Calculated properties

1. Cl⁻ + NbCl4(OH2)⁺ ion-pair channel of gas-phase NbCl5(OH2) under electron impact: ωB97M-V//ωB97X-D3(BJ) (remark: not checked against measurements) thermochemical threshold energy at 0 K 6.75 eV
2. the gas-phase ion-pair formation e⁻ + MoMeF4 → MoMeF3⁺ + F⁻ + e⁻: PBE0-D3(BJ)//ωB97X-D3(BJ) (remark: not checked against measurements) thermochemical threshold energy at 0 K 9.52 eV
3. gas-phase dissociative ionization e⁻ + Zr(NMe2)(OH)2 → Zr(OH)2 + NMe2⁺ + 2 e⁻: ωB97M-V//ωB97X-D3(BJ) (remark: not checked against measurements; a ground state's spin is unsure; the ion is taken intact, though it has a lower isomer) thermochemical threshold energy at 0 K 12.86 eV
4. gas-phase dissociative electron attachment e⁻ + SeH(SiMe3) → SeH + SiMe3⁻: B2GP-PLYP-D3(BJ)//ωB97X-D3(BJ) (remark: not checked against measurements) thermochemical threshold energy at 0 K 2.74 eV
5. gas-phase dissociative electron attachment e⁻ + MeOCH2CH2OMe → CH3OCH2CH2OCH2⁻ + H, parent molecule: 1,2-dimethoxyethane: ωB97M-V//ωB97X-D3(BJ) (remark: not checked against measurements) thermochemical threshold energy at 0 K 3.94 eV
6. the gas-phase dissociative ionization e⁻ + Ge(vinyl)2 → Ge(vinyl) + C2H3⁺ + 2 e⁻: CCSD(T)//ωB97X-D3(BJ) (remark: not checked against measurements) thermochemical threshold energy at 0 K 11.87 eV
7. the gas-phase ion-pair formation e⁻ + HfFCl3 → HfFCl2⁺ + Cl⁻ + e⁻: PBE0-D3(BJ)//ωB97X-D3(BJ) (remark: not checked against measurements) thermochemical threshold energy at 0 K 9.53 eV
8. gas-phase DEA reaction e⁻ + Si2Br6 → SiBr3⁻ + SiBr3, parent molecule: hexabromodisilane: ωB97M-V//ωB97X-D3(BJ) (remark: not checked against measurements) thermochemical threshold energy at 0 K -0.02 eV
9. gas-phase DEA pathway of Zr(SiCl3)Cl3 with ZrCl3⁻ as the ionic fragment and SiCl3 as the neutral fragment: B2GP-PLYP-D3(BJ)//ωB97X-D3(BJ) (remark: not checked against measurements; a ground state's spin is unsure; spin-contaminated) thermochemical threshold energy at 0 K 1.28 eV
10. gas-phase electron-impact dissociative ionization e + WSCl3 → WSCl2⁺ + Cl + 2e: CCSD(T)//ωB97X-D3(BJ) (remark: not checked against measurements; some of this molecule's thresholds have a large triples correction) thermochemical threshold energy at 0 K 12.01 eV
11. gas-phase dissociative electron attachment e⁻ + BCl3(SMe2) → BCl2(SMe2)⁻ (as loosely held pieces) + Cl: r²SCAN-D4//ωB97X-D3(BJ) (remark: not checked against measurements) thermochemical threshold energy at 0 K 3.64 eV
12. gas-phase dissociative ionization e⁻ + SiH3(NHtBu) → SiH2(NHtBu)⁺ + H + 2 e⁻: PBE0-D3(BJ)//ωB97X-D3(BJ) (remark: not checked against measurements) thermochemical threshold energy at 0 K 9.89 eV
13. gas-phase electron-impact dissociative ionization e + ReOCl → ReO⁺ + Cl + 2e: PBE0-D3(BJ)//ωB97X-D3(BJ) (remark: not checked against measurements; a ground state's spin is unsure) thermochemical threshold energy at 0 K 13.16 eV
14. gas-phase dissociative electron attachment e⁻ + AlMe(dmae) → AlMe + dmae⁻, dmae: 2-dimethylaminoethoxo: PBE0-D3(BJ)//ωB97X-D3(BJ) (remark: not checked against measurements) thermochemical threshold energy at 0 K 2.39 eV
15. electron-induced loss of a singly charged bromine cation from gas-phase CHCl2Br leaving neutral CHCl2 and 2 free electrons: B2GP-PLYP-D3(BJ)//ωB97X-D3(BJ) (remark: this method's mean absolute error is over its lab check's limit) thermochemical threshold energy at 0 K 14.10 eV
16. electron-impact ion-pair formation from gas-phase FSO3H giving H⁺ and OSFO2⁻, parent molecule: fluorosulfonic acid: B2GP-PLYP-D3(BJ)//ωB97X-D3(BJ) (remark: not checked against measurements) thermochemical threshold energy at 0 K 12.96 eV